Calculated properties

Ca3AlSb3 (Pnma, #62)
functional: r2SCAN meta-GGA
formation energy: -1.02 eV per atom

Pd2Ag (Immm, #71)
functional: r2SCAN meta-GGA
formation energy: -0.03 eV per atom

CuAgZn2 (Fm-3m, #225)
functional: r2SCAN meta-GGA
formation energy: -0.02 eV per atom

LiV2N3 (Cmcm, #63)
functional: r2SCAN meta-GGA
formation energy: -1.13 eV per atom

MgGa2N2 (R-3m, #166)
functional: r2SCAN meta-GGA
formation energy: -0.66 eV per atom

CdSiP2 chalcopyrite
functional: r2SCAN meta-GGA
formation energy: -0.29 eV per atom
experiment: formation enthalpy -108.8 kJ/mol

Fe3Ir5 (Cmmm)
functional: r2SCAN meta-GGA
formation energy: -0.12 eV per atom

Sc3Hf2N4 (C2/m, #12)
functional: r2SCAN meta-GGA
formation energy: -1.88 eV per atom

Ta5Al3C (P63/mcm)
functional: r2SCAN meta-GGA
formation energy: -0.41 eV per atom

HgAs2 (P63/mmc, #194)
functional: r2SCAN meta-GGA
formation energy: 0.01 eV per atom

monoclinic HfO2 (P21/c, #14)
functional: r2SCAN meta-GGA
formation energy: -3.84 eV per atom
experiment: formation enthalpy -1113 kJ/mol (monoclinic, 298 K)

Gd5Te7 (C2/m, #12)
functional: r2SCAN meta-GGA
formation energy: -1.63 eV per atom

MgBe2N2 (P-3m1)
functional: r2SCAN meta-GGA
formation energy: -1.21 eV per atom

Li2Ti4O9 (P-3c1, #165)
functional: r2SCANh
formation energy: -3.17 eV per atom

SrAg3F6 (Cmmm)
functional: r2SCAN meta-GGA
formation energy: -2.09 eV per atom

Hf3GaC2 (P63/mmc, #194)
functional: r2SCAN meta-GGA
formation energy: -0.95 eV per atom

Ca2CdSeS2 (Cmcm)
functional: r2SCAN+rVV10
formation energy: -1.73 eV per atom

LiAg6F12 (R-3, #148)
functional: r2SCAN meta-GGA
formation energy: -1.47 eV per atom

rock-salt LaAs
functional: r2SCAN meta-GGA
formation energy: -1.84 eV per atom
experiment: formation enthalpy -73 kcal/mol (NaCl structure)

Ba2Ag2Te3 (C2/m, #12)
functional: r2SCAN+rVV10
formation energy: -1.22 eV per atom

TiPbSi (C2/c)
functional: r2SCAN meta-GGA
formation energy: 0.01 eV per atom

As2S5 (Fdd2, #43)
functional: r2SCAN+rVV10
formation energy: 0.14 eV per atom
experiment: As2S5 (phase not stated): formation enthalpy -146 kJ/mol (298 K)

CuNi3O6 (P-1)
functional: r2SCAN meta-GGA
formation energy: -0.95 eV per atom

ZnBeSe2 (I-42d, #122)
functional: HSE06 hybrid DFT
formation energy: -0.89 eV per atom

V3Cr2B6 (Cmmm)
functional: r2SCAN meta-GGA
formation energy: -0.70 eV per atom

Ba3(AsO4)2 (R-3m, #166)
functional: r2SCAN+rVV10
formation energy: -2.59 eV per atom
experiment: formation enthalpy -3421.7 kJ/mol (298.15 K)

LiMgIrSn (F-43m, #216)
functional: r2SCAN meta-GGA
formation energy: -0.49 eV per atom

Al5Sb3Te3 (Pmm2, #25)
functional: r2SCANh
formation energy: -0.43 eV per atom

CrB-type NbB (Cmcm)
functional: GGA-PBEsol
formation energy: -0.84 eV per atom

ZrSnO4 (P2/c, #13)
functional: PBE0
formation energy: -2.62 eV per atom

ordered Hf0.25Zr0.75N (P-6m2, #187)
functional: r2SCAN meta-GGA
formation energy: -1.93 eV per atom

scheelite-type YVO4 (I41/a, #88)
functional: r2SCAN+rVV10
formation energy: -3.33 eV per atom